{"formula": "GaP", "case": "complex of an O substitutional on P and an O substitutional on P, charge +2, C2v symmetry", "xc": "RPBE at r2SCAN's lattice", "average distance between the other of the two defect O atoms and its 3 neighbouring Ga atoms in a supercell of 64 lattice sites sampled at a single k-point [angstrom]": 2.063, "average O–Ga bond length over 3 bonds to one of the defect's two O atoms in a 64-site supercell with one k-point [angstrom]": 2.038}